We ran CCSD(T)//ωB97X-D3(BJ) on the gas-phase dissociation GaMe(NH2)2 → Ga(NH2)2 + CH3 (remark: not checked against measurements) and found that its D_0 is 3.39 eV.
We ran CCSD(T)//ωB97X-D3(BJ) on the gas-phase dissociation AlF3(NHMe2) → AlF2(NHMe2) + F (remark: not checked against measurements) and found that its D_0 is 7.24 eV.
We ran r2SCAN-D4//ωB97X-D3(BJ) on the gas-phase dissociation SiH(NSi2H6) → SiH + NSi2H6 (remark: not checked against measurements) and found that its D_0 is 4.39 eV.
We ran CCSD(T)//ωB97X-D3(BJ) on the gas-phase dissociation AlHMeCl → AlHCl + CH3 (remark: not checked against measurements) and found that its D_0 is 3.53 eV.